Ag2HgGeS2Te2 in Fmm2 by r²SCAN → a 8.446 Å, lattice parameter b 8.779 Å, c-axis length 11.95 Å
copper molybdate (CuMoO4) in Cmcm by r²SCAN → a 5.631 Å, lattice parameter b 9.242 Å, c-axis length 5.885 Å, density ρ 4.847 g/cc, mean nearest-neighbor separation 1.803 Å, minimum nearest-neighbour distance 1.711 Å
Zn2SnSe4 in P-42m by HSE06 → a 5.703 Å, c-axis length 5.561 Å, density ρ 5.191 g/cc, mean nearest-neighbor separation 2.490 Å, average distance from Se to its 3 nearest neighbors 2.503 Å
SnSc3N2 in P6_3/mmc by r²SCAN → a 3.257 Å, c-axis length 19.58 Å
BiSr4P2 in I-42d by GGA-PBEsol → a 9.490 Å, c-axis length 9.378 Å
Hf6NO in R-3 by r²SCAN → a 5.560 Å, c-axis length 15.46 Å, density ρ 13.25 g/cc, mean nearest-neighbor separation 2.225 Å, minimum nearest-neighbour distance 2.221 Å
CoZr2S4 in Cm, substitutional P on the S site (site 4 of 4), 25% P doping by r²SCAN → a 13.67 Å, lattice parameter b 3.688 Å, c-axis length 6.381 Å, avg. dopant–NN distance 2.271 Å, ΔV_atom/V_atom 5.548 %
W3Ti2 in R-3m by r²SCAN → a 4.493 Å, c-axis length 13.73 Å, density ρ 13.43 g/cc, mean nearest-neighbor separation 2.704 Å, minimum nearest-neighbour distance 2.654 Å
Cr5MgSe8 in I-4m2 by GGA-PBEsol → a 7.445 Å, c-axis length 10.52 Å
In6P5Sb in P3m1 by r²SCAN → a 4.238 Å, c-axis length 20.99 Å
Zr2PS2 in R-3m, substitutional I on the S site, sublattice concentration 1/14 by r2SCAN+D3(BJ) → a 3.686 Å, c-axis length 27.20 Å, mean dopant–neighbour distance over the 3 closest atoms 2.952 Å, ΔV_atom/V_atom 2.604 %
InAl2P3 in Cc, As substituting for P (site 3 of 3), 1 in 24 by r²SCAN → a 6.875 Å, lattice parameter b 11.93 Å, c-axis length 6.870 Å, mean dopant–neighbour distance over the 4 closest atoms 2.514 Å, ΔV_atom/V_atom 0.356 %